formula	space group	method	lowest ω_opt(Γ) (< 0 if imaginary) [1/cm]
Mg3SeTe2	P3m1	MACE-MPA-0 (machine-learned potential)	32.01